Crystal  Symmetry  System  Functional  Remark  Result
wurtzite AlN  No. 186  germanium–vacancy complex (Ge(Al)–V(N)), net spin 1 μB at charge -1 and 0 μB at charge -2, in a metastable form at charge -1  r2SCAN  one charge is never the lowest (negative U); such values missed their lab check  lattice relaxation energy in charge state -1, starting from the relaxed structure of charge state -2 0.92 eV; Huang–Rhys factor in charge state -1, starting from the geometry of charge state -2 27; effective mode energy in charge state -1, one-dimensional -1/-2 configuration coordinate 29 meV; lattice relaxation energy in charge state -2, starting from the relaxed structure of charge state -1 0.97 eV; Huang–Rhys factor in charge state -2, starting from the geometry of charge state -1 30; effective mode energy in charge state -2, one-dimensional -1/-2 configuration coordinate 27 meV
alpha-Al2O3  No. 167  lead-for-aluminum substitution (Pb(Al)), net spin 0 μB at charge +1 and 1 μB at charge 0  HISS  such values missed their lab check  lattice relaxation energy in charge state +1, starting from the relaxed structure of charge state 0 1.61 eV; Huang–Rhys factor in charge state +1, starting from the geometry of charge state 0 37; effective mode energy in charge state +1, one-dimensional +1/0 configuration coordinate 36 meV; lattice relaxation energy in charge state 0, starting from the relaxed structure of charge state +1 1.74 eV; Huang–Rhys factor in charge state 0, starting from the geometry of charge state +1 42; effective mode energy in charge state 0, one-dimensional +1/0 configuration coordinate 35 meV
c-Si  -  antimony–carbon complex (Sb(Si)–C(i)), net spin 1 μB at charge 0 and 0 μB at charge -1  HSE06  such values missed their lab check  lattice relaxation energy in charge state 0, starting from the relaxed structure of charge state -1 0.19 eV; Huang–Rhys factor in charge state 0, starting from the geometry of charge state -1 16; effective mode energy in charge state 0, one-dimensional 0/-1 configuration coordinate 12 meV; lattice relaxation energy in charge state -1, starting from the relaxed structure of charge state 0 0.18 eV; Huang–Rhys factor in charge state -1, starting from the geometry of charge state 0 12; effective mode energy in charge state -1, one-dimensional 0/-1 configuration coordinate 15 meV
wurtzite GaN  P63mc  S on N's site next to interstitial H, net spin 0 μB at charge +2 and 1 μB at charge +1  HSE06  one charge is never the lowest (negative U); the pair isn't bound at some charges; from an extrapolated curve; such values missed their lab check  lattice relaxation energy in charge state +1, starting from the relaxed structure of charge state +2 0.85 eV; Huang–Rhys factor in charge state +1, starting from the geometry of charge state +2 22